Computed values

Within GGA-PBEsol, La2AgSi3 (P-6m2, #187) is found to have a formation enthalpy of -0.7 eV atom⁻¹. Within PET-OMat-S (machine-learned potential), MoRhAg (Imm2, #44) is found to have a formation enthalpy of 0.2 eV atom⁻¹.